DFT results

At the r2SCAN level, BeMn₃Te₄ (P4̄m2) (uniaxially strained by +2.25% along [110], zero transverse strain) shows a mean nearest-neighbor separation of 2.664 angstrom, a shortest Mn–neighbor distance in the first coordination shell of 2.731 angstrom and a largest Mn–ligand distance in the first coordination shell of 2.747 angstrom.
At the PBEsol level, CrAu₂ (I4/mmm) (uniaxially strained by +2.4% along [001], zero transverse strain) shows a mean nearest-neighbor separation of 2.782 angstrom, a shortest Au–neighbor distance in the first coordination shell of 2.782 angstrom and a largest Au–ligand distance in the first coordination shell of 2.913 angstrom.
At the PBEsol level, GdLuO₃ (P6₃/mmc) (using the GdScO₃ cell parameters) shows a mean nearest-neighbor separation of 2.130 angstrom and an average nearest-neighbor distance at the 5-coordinate Lu site of 2.089 angstrom.
According to HSE06, SrPbMgH6 (P3m1) (+2.4% shear strain between [0001] and [1-100]) has a mean nearest-neighbor separation of 2.044 angstrom, a shortest Mg–neighbor distance in the first coordination shell of 1.885 angstrom and a largest Mg–ligand distance in the first coordination shell of 2.118 angstrom.